First-principles data

1. 1T-tin diselenide, electron carriers: PBEsol on HSE06 bands conductivity effective mass m*<sub>a</sub> (300 K) 0.30 mₑ, transport effective mass in the c direction at room temperature 0.50 mₑ
2. CuAu-ordered InGaP2 [P-4m2], holes: PBEsol on HSE06 bands + spin-orbit coupling conductivity effective mass m*<sub>a</sub> (300 K) 0.43 mₑ, transport effective mass in the c direction at room temperature 0.54 mₑ
3. rhombohedral BiAlO<sub>3</sub> [No. 161], electron carriers: PBEsol on HSE06 bands + spin-orbit coupling (remark: The mobility isn't shown to be converged with the carriers' mesh of wavevectors; The power factor isn't converged with the carriers' mesh of wavevectors) conductivity effective mass m*<sub>a</sub> (300 K) 0.50 mₑ, transport effective mass in the c direction at room temperature 0.53 mₑ
4. anosovite-type tantalum(V) nitride, electron carriers: PBEsol on HSE06 bands (remark: Along at least one direction, the mobility isn't converged; The power factor isn't converged with the carriers' mesh of wavevectors) conductivity effective mass m*<sub>a</sub> (300 K) 0.21 mₑ, conductivity effective mass m*<sub>b</sub> (300 K) 3.8 mₑ, transport effective mass in the c direction at room temperature 0.84 mₑ
5. beta-germanium nitride, electron carriers: PBEsol on HSE06 bands conductivity effective mass m*<sub>a</sub> (300 K) 0.29 mₑ, transport effective mass in the c direction at room temperature 0.25 mₑ
6. CdI2-type hafnium disulfide, electron carriers: PBEsol on HSE06 bands (remark: The power factor isn't converged with the carriers' mesh of wavevectors) conductivity effective mass m*<sub>a</sub> (300 K) 0.47 mₑ, transport effective mass in the c direction at room temperature 2.9 mₑ
7. wurtzite AlN [P63mc], holes: PBEsol on HSE06 bands + spin-orbit coupling conductivity effective mass m*<sub>a</sub> (300 K) 3.4 mₑ, transport effective mass in the c direction at room temperature 0.41 mₑ
8. 3R-tungsten disulfide, p-type conduction: PBEsol on HSE06 bands (remark: The mobility isn't shown to be converged with the carriers' mesh of wavevectors) conductivity effective mass m*<sub>a</sub> (300 K) 0.61 mₑ, transport effective mass in the c direction at room temperature 0.71 mₑ
9. wurtzite GaN [P63mc], electrons: PBEsol on HSE06 bands conductivity effective mass m*<sub>a</sub> (300 K) 0.22 mₑ, transport effective mass in the c direction at room temperature 0.20 mₑ
10. cadmium silicon phosphide chalcopyrite, p-type conduction: PBEsol on HSE06 bands + spin-orbit coupling (remark: The power factor isn't converged with the carriers' mesh of wavevectors) conductivity effective mass m*<sub>a</sub> (300 K) 0.58 mₑ, transport effective mass in the c direction at room temperature 0.32 mₑ
11. chalcopyrite copper aluminum disulfide [No. 122], p-type conduction: PBEsol on HSE06 bands + spin-orbit coupling conductivity effective mass m*<sub>a</sub> (300 K) 1.7 mₑ, transport effective mass in the c direction at room temperature 0.88 mₑ
12. orthorhombic yttrium fluoride, electron carriers: PBEsol on HSE06 bands (remark: Along at least one direction, the mobility isn't converged; At their thermal speed the carriers would travel less than 0.5 nm between collisions, so transport in bands, which the calculation assumes, doesn't hold) conductivity effective mass m*<sub>a</sub> (300 K) 16 mₑ, conductivity effective mass m*<sub>b</sub> (300 K) 2.3 mₑ, transport effective mass in the c direction at room temperature 2.0 mₑ
13. wurtzite zinc sulfide [No. 186], electron carriers: PBEsol on HSE06 bands conductivity effective mass m*<sub>a</sub> (300 K) 0.22 mₑ, transport effective mass in the c direction at room temperature 0.19 mₑ
14. LiNbO2 [P63/mmc], electrons: PBEsol on HSE06 bands + spin-orbit coupling conductivity effective mass m*<sub>a</sub> (300 K) 1.8 mₑ, transport effective mass in the c direction at room temperature 12 mₑ
15. wurtzite ZnO [P63mc], electrons: PBEsol on HSE06 bands 300 K effective mass for conductivity calculations 0.26 mₑ, DOS effective mass including valley degeneracy at room temperature 0.25 mₑ, 300 K effective density of states of the band 0.31 ×10¹⁹ per cm³, calculated Seebeck coefficient S at room temperature and 1 × 10¹⁸ cm⁻³ -280 μV K⁻¹, electronic dielectric constant 4.10, static dielectric constant ε<sub>0</sub> 9.2
16. rhombohedral barium titanate, p-type conduction: PBEsol on HSE06 bands + spin-orbit coupling (remark: At their thermal speed the carriers would travel less than 0.5 nm between collisions, so transport in bands, which the calculation assumes, doesn't hold) conductivity effective mass m*<sub>a</sub> (300 K) 2.1 mₑ, transport effective mass in the c direction at room temperature 2.0 mₑ
17. ScRhF<sub>6</sub> [No. 148], electron carriers: PBEsol on HSE06 bands (remark: The power factor isn't converged with the carriers' mesh of wavevectors; At their thermal speed the carriers would travel less than 0.5 nm between collisions, so transport in bands, which the calculation assumes, doesn't hold) conductivity effective mass m*<sub>a</sub> (300 K) 1.9 mₑ, transport effective mass in the c direction at room temperature 1.6 mₑ
18. wurtzite boron phosphide, p-type conduction: PBEsol on HSE06 bands + spin-orbit coupling conductivity effective mass m*<sub>a</sub> (300 K) 0.41 mₑ, transport effective mass in the c direction at room temperature 0.57 mₑ
19. wurtzite-derived Mg<sub>2</sub>PN<sub>3</sub>, p-type conduction: PBEsol on HSE06 bands conductivity effective mass m*<sub>a</sub> (300 K) 1.4 mₑ, conductivity effective mass m*<sub>b</sub> (300 K) 1.9 mₑ, transport effective mass in the c direction at room temperature 0.94 mₑ
20. β-silicon nitride [No. 176], p-type conduction: PBEsol on HSE06 bands (remark: The power factor isn't converged with the carriers' mesh of wavevectors) conductivity effective mass m*<sub>a</sub> (300 K) 0.87 mₑ, transport effective mass in the c direction at room temperature 1.7 mₑ
21. hexagonal lanthanum oxide, p-type conduction: PBEsol on HSE06 bands + spin-orbit coupling (remark: Along at least one direction, the mobility isn't converged; At their thermal speed the carriers would travel less than 0.5 nm between collisions, so transport in bands, which the calculation assumes, doesn't hold) conductivity effective mass m*<sub>a</sub> (300 K) 4.7 mₑ, transport effective mass in the c direction at room temperature 1.3 mₑ
22. Zn2PN3 [Cmc21], holes: PBEsol on HSE06 bands (remark: Along at least one direction, the mobility isn't converged) conductivity effective mass m*<sub>a</sub> (300 K) 0.64 mₑ, conductivity effective mass m*<sub>b</sub> (300 K) 0.77 mₑ, transport effective mass in the c direction at room temperature 1.9 mₑ
23. ecandrewsite (zinc metatitanate), electron carriers: PBEsol on HSE06 bands (remark: At their thermal speed the carriers would travel less than 0.5 nm between collisions, so transport in bands, which the calculation assumes, doesn't hold) conductivity effective mass m*<sub>a</sub> (300 K) 2.6 mₑ, transport effective mass in the c direction at room temperature 6.5 mₑ
24. bismuth oxyselenide [No. 139], electron carriers: PBEsol on HSE06 bands + spin-orbit coupling (remark: The power factor isn't converged with the carriers' mesh of wavevectors) conductivity effective mass m*<sub>a</sub> (300 K) 0.15 mₑ, transport effective mass in the c direction at room temperature 0.52 mₑ
25. rutile magnesium fluoride, p-type conduction: PBEsol on HSE06 bands (remark: At their thermal speed the carriers would travel less than 0.5 nm between collisions, so transport in bands, which the calculation assumes, doesn't hold) conductivity effective mass m*<sub>a</sub> (300 K) 3.1 mₑ, transport effective mass in the c direction at room temperature 3.6 mₑ
26. orthorhombic magnesium silicon nitride [No. 33], electron carriers: PBEsol on HSE06 bands conductivity effective mass m*<sub>a</sub> (300 K) 0.38 mₑ, conductivity effective mass m*<sub>b</sub> (300 K) 0.36 mₑ, transport effective mass in the c direction at room temperature 0.38 mₑ
27. tellurium trioxide [No. 167], p-type conduction: PBEsol on HSE06 bands (remark: At their thermal speed the carriers would travel less than 0.5 nm between collisions, so transport in bands, which the calculation assumes, doesn't hold) conductivity effective mass m*<sub>a</sub> (300 K) 4.2 mₑ, transport effective mass in the c direction at room temperature 2.5 mₑ
28. wurtzite zinc selenide, p-type conduction: PBEsol on HSE06 bands + spin-orbit coupling conductivity effective mass m*<sub>a</sub> (300 K) 0.69 mₑ, transport effective mass in the c direction at room temperature 1.2 mₑ
29. indium monosulfide [No. 58], p-type conduction: PBEsol on HSE06 bands (remark: The mobility isn't shown to be converged with the carriers' mesh of wavevectors) conductivity effective mass m*<sub>a</sub> (300 K) 0.36 mₑ, conductivity effective mass m*<sub>b</sub> (300 K) 1.2 mₑ, transport effective mass in the c direction at room temperature 0.68 mₑ
30. chalcopyrite silver aluminum selenide, p-type conduction: PBEsol on HSE06 bands + spin-orbit coupling (remark: Along at least one direction, the mobility isn't converged) conductivity effective mass m*<sub>a</sub> (300 K) 1.0 mₑ, transport effective mass in the c direction at room temperature 0.74 mₑ